First-principles data

Task: estimate the r2SCAN result for Y2GaAlGe (space group Pmmn).
Answer: absolute value of eQV_zz/h at the germanium nucleus 18.0 MHz and highest-frequency Ge NQR line 2.95 MHz

Q: What does r2SCAN give for Au$_2$GeBi (space group No. 59)?
A: The absolute value of eQV_zz/h at the bismuth nucleus is 101 MHz and the highest-frequency Bi NQR line is 16.2 MHz.

Task: estimate the r2SCAN result for ThRuSi$_3$ (space group No. 107).
Answer: absolute value of eQV_zz/h at the ruthenium nucleus 59.6 MHz and highest-frequency Ru NQR line 17.9 MHz

Task: estimate the r2SCAN+rVV10 result for RbNaTiS$_3$ (space group No. 63).
Answer: absolute value of eQV_zz/h at the sodium nucleus 0.930 MHz, highest-frequency Na NQR line 0.516 MHz, electric field gradient V$_{zz}$ at Ti 1.04 ×10²¹ V/m², η$_Q$(Ti) 0.55, absolute value of eQV_zz/h at the titanium nucleus 6.23 MHz and highest-frequency Ti NQR line 1.29 MHz

Q: What does r2SCAN+U give for NaAg$_2$NiCl$_6$ (space group No. 1)?
A: The absolute value of eQV_zz/h at the nickel nucleus is 6.44 MHz and the highest-frequency Ni NQR line is 3.22 MHz.

Task: estimate the r2SCAN result for Y$_8$BSe$_4$S$_3$ (space group No. 166).
Answer: absolute value of eQV_zz/h at the sulfur nucleus 1.16 MHz and highest-frequency S NQR line 0.584 MHz

Q: What does r2SCAN give for LaCrS3 (space group Pnma)?
A: The absolute value of eQV_zz/h at the chromium nucleus is 9.48 MHz and the highest-frequency Cr NQR line is 4.95 MHz.

Task: estimate the r2SCAN+U result for Sr$_2$ScWO$_6$ (space group No. 148).
Answer: absolute value of eQV_zz/h at the scandium nucleus 3.08 MHz, highest-frequency Sc NQR line 0.659 MHz, electric field gradient V$_{zz}$ at W -26.1 ×10²¹ V/m², η$_Q$(W) 0.01, electric field gradient V$_{zz}$ at O 1.83 ×10²¹ V/m² and η$_Q$(O) 0.55

Q: What does r2SCAN+rVV10 give for K$_6$GeBr$_8$ (space group No. 148)?
A: The absolute value of eQV_zz/h at the germanium nucleus is 0.956 MHz and the highest-frequency Ge NQR line is 0.159 MHz.

Task: estimate the r2SCAN result for BaPdZnGa2 (space group I-4m2).
Answer: absolute value of eQV_zz/h at the palladium nucleus 162 MHz, highest-frequency Pd NQR line 48.5 MHz, electric field gradient V$_{zz}$ at Ga -3.16 ×10²¹ V/m², η$_Q$(Ga) 0.73, absolute value of eQV_zz/h at the gallium nucleus 13.1 MHz and highest-frequency Ga NQR line 7.09 MHz

Task: estimate the r2SCAN result for double perovskite Sr$_2$GdIrO$_6$.
Answer: absolute value of eQV_zz/h at the gadolinium nucleus 51.5 MHz and highest-frequency Gd NQR line 28.9 MHz

Q: What does r2SCAN+rVV10 give for CaPdCl6 (space group P-31c)?
A: The absolute value of eQV_zz/h at the chlorine nucleus is 53.1 MHz and the highest-frequency Cl NQR line is 26.7 MHz.

Task: estimate the r2SCAN result for LaPt$_2$GaGe (space group No. 129).
Answer: absolute value of eQV_zz/h at the gallium nucleus 8.99 MHz, highest-frequency Ga NQR line 4.49 MHz, electric field gradient V$_{zz}$ at Ge -1.48 ×10²¹ V/m², η$_Q$(Ge) 0.00, absolute value of eQV_zz/h at the germanium nucleus 7.03 MHz and highest-frequency Ge NQR line 1.17 MHz

Task: estimate the r2SCAN result for VCr2C (space group Cmcm).
Answer: absolute value of eQV_zz/h at the chromium nucleus 6.10 MHz, highest-frequency Cr NQR line 3.35 MHz, electric field gradient V$_{zz}$ at C 0.71 ×10²¹ V/m² and η$_Q$(C) 0.37

Q: What does r2SCAN+rVV10 give for CuZnTe$_2$ (space group No. 122)?
A: The absolute value of eQV_zz/h at the zinc nucleus is 0.285 MHz, the highest-frequency Zn NQR line is 0.085 MHz, the electric field gradient V$_{zz}$ at Te is -2.75 ×10²¹ V/m² and the η$_Q$(Te) is 0.96.

Task: estimate the r2SCAN result for PdPt$_7$Ge$_2$Bi$_2$ (space group No. 139).
Answer: absolute value of eQV_zz/h at the bismuth nucleus 65.0 MHz and highest-frequency Bi NQR line 10.8 MHz

Task: estimate the r2SCAN result for BaAg6As2 (space group P4/mmm).
Answer: absolute value of eQV_zz/h at the arsenic nucleus 149 MHz and highest-frequency As NQR line 74.3 MHz

Task: estimate the r2SCAN result for HfMnB$_4$ (space group No. 191).
Answer: absolute value of eQV_zz/h at the manganese nucleus 14.5 MHz, highest-frequency Mn NQR line 4.36 MHz, electric field gradient V$_{zz}$ at B 0.64 ×10²¹ V/m², η$_Q$(B) 0.00, absolute value of eQV_zz/h at the boron nucleus 0.632 MHz and highest-frequency B NQR line 0.316 MHz

Q: What does r2SCAN+rVV10 give for CsTaSe3 (space group P63mc)?
A: The absolute value of eQV_zz/h at the tantalum nucleus is 533 MHz, the highest-frequency Ta NQR line is 114 MHz, the electric field gradient V$_{zz}$ at Se is 14.6 ×10²¹ V/m² and the η$_Q$(Se) is 0.68.

Q: What does r2SCAN+U give for Bi$_2$NiInO$_6$ (space group No. 7)?
A: The absolute value of eQV_zz/h at the indium nucleus is 92.0 MHz and the highest-frequency In NQR line is 15.0 MHz.

Task: estimate the r2SCAN result for FeRhCu (space group No. 129).
Answer: absolute value of eQV_zz/h at the copper nucleus 2.60 MHz and highest-frequency Cu NQR line 1.30 MHz

Q: What does r2SCAN give for MnCu$_2$Al$_3$ (space group No. 123)?
A: The absolute value of eQV_zz/h at the copper nucleus is 4.90 MHz and the highest-frequency Cu NQR line is 2.45 MHz.

Task: estimate the r2SCAN result for ZrCuGa$_5$ (space group No. 123).
Answer: absolute value of eQV_zz/h at the copper nucleus 7.58 MHz and highest-frequency Cu NQR line 3.79 MHz

Task: estimate the r2SCAN result for Ca$_2$Pt$_2$As (space group No. 71).
Answer: absolute value of eQV_zz/h at the arsenic nucleus 91.6 MHz and highest-frequency As NQR line 45.9 MHz